First-principles data

With LAK on r2SCAN geometries, we obtain for a metal with a share of the trapped electrons at an O vacancy (charge 0) in a-In–Ga–Zn–O with cation ratio In:Ga:Zn = 2:3:1 (remark: such values missed their lab check; a learned potential made the glass) an average absolute value of e²qQ/h (C_Q) for ⁷¹Ga at 7 such sites occupied by gallium of 20.4 MHz, a minimum absolute ⁷¹Ga quadrupolar coupling constant C_Q among 7 sites where that atom is Ga of 4.9 MHz, a largest magnitude of the ⁷¹Ga quadrupole coupling constant C_Q over 7 sites where the metal is Ga of 40.8 MHz and a site-to-site variation (1σ) in the magnitude of the ⁷¹Ga nuclear quadrupole coupling constant C_Q among 7 gallium sites of 11.6 MHz. With HSE06 on r2SCAN geometries, we obtain for the nearest metal to an H on metal at an O vacancy holding two H (charge 0) in low-density non-crystalline InGaZnO₄ (mass density 4.75 g/cm³) (remark: such values missed their lab check; a learned potential made the glass) a largest magnitude of the ⁷¹Ga quadrupole coupling constant C_Q over 6 sites where the metal is Ga of 38.8 MHz and a site-to-site variation (1σ) in the magnitude of the ⁷¹Ga nuclear quadrupole coupling constant C_Q among 6 gallium sites of 9.9 MHz. With LAK on r2SCAN geometries, we obtain for the nearest metal to an H on metal at an O vacancy holding one H (charge +1) in a-In–Ga–Zn–O with cation ratio In:Ga:Zn = 2:1:1 (remark: such values missed their lab check; a learned potential made the glass) an average absolute value of e²qQ/h (C_Q) for ⁷¹Ga at 7 such sites occupied by gallium of 18.3 MHz, a minimum absolute ⁷¹Ga quadrupolar coupling constant C_Q among 7 sites where that atom is Ga of 6.0 MHz, a largest magnitude of the ⁷¹Ga quadrupole coupling constant C_Q over 7 sites where the metal is Ga of 27.0 MHz and a site-to-site variation (1σ) in the magnitude of the ⁷¹Ga nuclear quadrupole coupling constant C_Q among 7 gallium sites of 7.0 MHz. With r²SCAN, we obtain for a metal with a share of the trapped electrons at an O vacancy (charge 0) in a-In–Ga–Zn–O with cation ratio In:Ga:Zn = 2:1:2 (remark: such values missed their lab check; a learned potential made the glass; some sites may ionize in a larger cell) a largest magnitude of the ⁷¹Ga quadrupole coupling constant C_Q over 11 sites where the metal is Ga of 34.6 MHz, a site-to-site variation (1σ) in the magnitude of the ⁷¹Ga nuclear quadrupole coupling constant C_Q among 11 gallium sites of 6.4 MHz, a size of the quadrupole coupling C_Q of ⁷¹Ga (mean over the 8 sites where it's bonded to 3 O) of 17.5 MHz and a size of the quadrupole coupling C_Q of ⁷¹Ga (mean over the 3 sites where it's bonded to 4 O) of 22.9 MHz. Calculations on the nearest metal to an H on metal at an O vacancy holding one H (charge +1) in amorphous In-Ga-O with In:Ga = 1:1 with LAK on r2SCAN geometries (remark: such values missed their lab check; a learned potential made the glass; some sites include a lasting rearrangement of the glass) yield an average absolute value of e²qQ/h (C_Q) for ⁷¹Ga at 8 such sites occupied by gallium of 16.1 MHz, a minimum absolute ⁷¹Ga quadrupolar coupling constant C_Q among 8 sites where that atom is Ga of 7.0 MHz, a largest magnitude of the ⁷¹Ga quadrupole coupling constant C_Q over 8 sites where the metal is Ga of 26.3 MHz, a site-to-site variation (1σ) in the magnitude of the ⁷¹Ga nuclear quadrupole coupling constant C_Q among 8 gallium sites of 6.1 MHz, a size of the quadrupole coupling C_Q of ⁷¹Ga (mean over the 4 sites where it's bonded to 3 O and 1 H) of 16.8 MHz and a size of the quadrupole coupling C_Q of ⁷¹Ga (mean over the 4 sites where it's bonded to 4 O and 1 H) of 15.3 MHz. With r²SCAN, we obtain for the nearest metal to an H on metal at an O vacancy holding one H (charge -1; with two electrons trapped on metals) in a-In–Ga–Zn–O with cation ratio In:Ga:Zn = 1:4:1 (remark: such values missed their lab check; a learned potential made the glass; some sites may ionize in a larger cell; some sites include a lasting rearrangement of the glass; most sites are probably less stable than at charge +1) an average absolute value of e²qQ/h (C_Q) for ⁷¹Ga at 6 such sites occupied by gallium of 25.9 MHz, a minimum absolute ⁷¹Ga quadrupolar coupling constant C_Q among 6 sites where that atom is Ga of 13.1 MHz, a largest magnitude of the ⁷¹Ga quadrupole coupling constant C_Q over 6 sites where the metal is Ga of 38.8 MHz, a site-to-site variation (1σ) in the magnitude of the ⁷¹Ga nuclear quadrupole coupling constant C_Q among 6 gallium sites of 10.1 MHz, a size of the quadrupole coupling C_Q of ⁷¹Ga (mean over the 3 sites where it's bonded to 3 O and 1 H) of 26.7 MHz and a size of the quadrupole coupling C_Q of ⁷¹Ga (mean over the 3 sites where it's bonded to 4 O and 1 H) of 25.0 MHz. With LAK on r2SCAN geometries, we obtain for a metal with a share of the trapped electrons at an O vacancy (charge 0) in a-In–Ga–Zn–O with cation ratio In:Ga:Zn = 5:1:3 (remark: such values missed their lab check; a learned potential made the glass) an average absolute value of e²qQ/h (C_Q) for ⁷¹Ga at 4 such sites occupied by gallium of 18.3 MHz, a minimum absolute ⁷¹Ga quadrupolar coupling constant C_Q among 4 sites where that atom is Ga of 14.0 MHz, a largest magnitude of the ⁷¹Ga quadrupole coupling constant C_Q over 4 sites where the metal is Ga of 27.7 MHz and a site-to-site variation (1σ) in the magnitude of the ⁷¹Ga nuclear quadrupole coupling constant C_Q among 4 gallium sites of 6.5 MHz. Calculations on a metal with a share of the trapped electrons at interstitial H (charge -1; with two electrons trapped on metals) in a-In–Ga–Zn–O with cation ratio In:Ga:Zn = 4:2:3 with LAK on r2SCAN geometries (remark: such values missed their lab check; a learned potential made the glass; some sites include a lasting rearrangement of the glass; most sites are probably less stable than at charge +1) yield an average absolute value of e²qQ/h (C_Q) for ⁷¹Ga at 4 such sites occupied by gallium of 19.1 MHz, a minimum absolute ⁷¹Ga quadrupolar coupling constant C_Q among 4 sites where that atom is Ga of 7.9 MHz, a largest magnitude of the ⁷¹Ga quadrupole coupling constant C_Q over 4 sites where the metal is Ga of 29.6 MHz and a site-to-site variation (1σ) in the magnitude of the ⁷¹Ga nuclear quadrupole coupling constant C_Q among 4 gallium sites of 9.0 MHz.